Q: What does r2SCAN meta-GGA give for CaInAlS4 (I-4)?
A: The net spin moment is 0.0 μB/atom.

Task: estimate the r2SCAN+rVV10 result for LiSnSe2 (I4_1/amd).
Answer: net spin moment 0.0 μB/atom

Task: estimate the r2SCAN meta-GGA result for Na5Li4Ta3S12 (Pmn2_1).
Answer: net spin moment 0.0 μB/atom

Task: estimate the r2SCAN meta-GGA result for Dy2OS2 (Pnma) (remark: 4f moments left out).
Answer: net spin moment 0.0 μB/atom

Task: estimate the r2SCAN meta-GGA result for SrHg(SCN)4 (I222).
Answer: net spin moment 0.0 μB/atom

Task: estimate the r2SCAN meta-GGA result for Sr2Mg17 (R-3m).
Answer: net spin moment 0.0 μB/atom

Task: estimate the r2SCAN+rVV10 result for TeBr2Cl2 (I-42m).
Answer: net spin moment 0.0 μB/atom

Q: What does r2SCAN meta-GGA give for PbHgF6 (R-3)?
A: The net spin moment is 0.0 μB/atom.